PbFCl-type gadolinium oxide chloride was studied in r2SCAN, where its largest atomic spin magnetic moment equals 6.855 μB.